Calculated properties

Formula & System & Theory & Remark & Result \\
\hline
clean alpha-Al$_2$O$_3$ (0001) & band of the antisymmetric C-H stretch of CH3 bonded to Si (5 modes per cell) at the reacting site after the step SiMe3Cl → SiMe3* + Cl*, 1.4 nm² cell & rev-vdW-DF2 & other bonds also changed, which the equation doesn't show; the product may have lower forms & average length of the stretching bonds 1.101 Å \\
Ru(0001), with a quarter layer of O in hcp hollows (2×2) & band of the C-H stretch of CH bonded to two C and Pt (the higher in wavenumber of 2 such; 3 modes per cell) at the reacting site after the step Pt(MeCp)Me3 → Pt(MeCp)Me2* + Me*, 1.0 nm² cell & rev-vdW-DF2 & the product may have lower forms & average length of the stretching bonds 1.089 Å \\
pristine Mo(110) slab & band of the antisymmetric C-H stretch of CH3 bonded to N (2 modes per cell) at the reacting site before the step NMe2* → NMe* + CH3* (earlier: NMe2 is adsorbed alone), 1.1 nm² cell & rev-vdW-DF2 & - & average length of the stretching bonds 1.107 Å \\
α-cristobalite SiO$_2$(101) surface with 4.9 single silanol groups per nm² & band of the O-H stretch of OH bonded to Si (one mode per cell) at the reacting site before the step O-MoOCl3* + NH3 → O-MoOCl2(NH2)* + HCl (earlier: MoOCl4 binds at O-H and loses Cl as HCl), 1.6 nm² cell & r2SCAN+rVV10 & - & average length of the stretching bonds 0.962 Å; Cartesian force constant of the bonded pair projected onto the bond axis 49.7 eV/Å² \\
amorphous InGaZnO$_4$ slab bearing 6.9 OH per square nanometer of surface & band of the O-H stretch of OH bonded to Ga and W (one mode per cell) at the reacting site after the step O-WF5* + H2O → O-WF4(OH)* + HF (earlier: WF6 binds at O-H and loses F as HF), 1.2 nm² cell & rev-vdW-DF2 & one small patch, and a learned potential made the glass; the product may have lower forms & average length of the stretching bonds 0.974 Å \\
NH$_2$/NH-terminated amorphous Si$_3$N$_4$ (4.3 NH$_2$/nm², 4.3 NH/nm²) & band of the antisymmetric Hf-Cl stretch of Cl bonded to Hf (mixed with the Hf-N stretch of NH2 bonded to Hf and Si; one mode per cell) at the reacting site after the step N-H* + HfCl4 → N-HfCl3* + HCl, 1.2 nm² cell & DFT (PBEsol) & one small patch, and a learned potential made the glass; the product may have lower forms & average length of the stretching bonds 2.336 Å \\
hydroxylated monoclinic HfO$_2$($\bar{1}$11) slab carrying 2.3 bridging and 2.3 terminal OH groups per square nanometer & band of the O-H stretch of hydrogen-bonded OH bonded to two Hf (one mode per cell) at the reacting site after the step O-H* + SiH3(NSi2H6) → O-SiH3* + disilazane, 1.3 nm² cell & DFT (PBEsol) & the product may have lower forms & average length of the stretching bonds 1.023 Å \\
clean Si(111)-2 × 2 bearing adatoms & band of the Si-Si stretch of SiH bonded to two Cl and Si (mixed with the symmetric Si-Cl stretch of Cl bonded to Si; motion of the slab's own bonds; one mode per cell) at the reacting site after the step SiH2Cl2(g) → SiHCl2* + H* (at an adatom and the nearest rest atom (bare Si and bare Si)), 1.5 nm² cell & rev-vdW-DF2 & the product may have lower forms & average length of the stretching bonds 2.351 Å \\